Computed values

crystal, space group, functional, calculated E_gap [eV]
TiWRuCu, #99, RPBE, 0.00